First-principles data

Re3Si (Fm-3m, No. 225) was studied in optB86b-vdW, where its bulk modulus K equals 322 GPa.
Rb2BaPb2Te4 (C2/m, No. 12) was studied in PET-OMat-S (machine-learned potential), where its bulk modulus K equals 13 GPa.
Within DFT-r2SCAN, MoCr4In (F-43m, No. 216) (on the lattice of MoCr4Al) is found to have a bulk modulus K of 290 GPa.
In6NP4As (P3m1) was studied in GFN1-xTB (tight binding), where its bulk modulus K equals 63 GPa.
Within DFT-PBEsol, IrCuS4 (P2/m, No. 10) is found to have a bulk modulus K of 61 GPa.
zinc tin trioxide (ZnSnO3) (R32, No. 155) was studied in DFT (LDA), where its bulk modulus K equals 187 GPa.
ZrPdGe (P63mc, No. 186) was studied in DFT-r2SCAN, where its bulk modulus K equals 143 GPa.
CdBiSeS (R3m, No. 160) was studied in PET-OMat-S (machine-learned potential), where its bulk modulus K equals 50 GPa.
TiFePd2 (I4/mmm) was studied in DFT-r2SCAN (remark: doubtful), where its bulk modulus K equals 175 GPa.
Within DFT-PBEsol, Ni2Ru3 (Immm, No. 71) is found to have a bulk modulus K of 293 GPa.
Sr2CdO3 (I4/mmm, No. 139) was studied in DFT-PBEsol, where its bulk modulus K equals 100 GPa.
Ru2CoNiAl4 (P4mm, No. 99) was studied in DFT-r2SCAN, where its bulk modulus K equals 200 GPa.
Fe3C2 (Cmcm) was studied in DFT-PBEsol, where its bulk modulus K equals 303 GPa.
Al5PtPd2 (I4/mmm, No. 139) was studied in DFT-HSE06, where its bulk modulus K equals 148 GPa.
Fe2Mn (Cmcm, No. 63) was studied in DFT-r2SCAN, where its bulk modulus K equals 317 GPa.
YRu2Hg3 (P6/mmm, No. 191) was studied in DFT-PBEsol, where its bulk modulus K equals 127 GPa.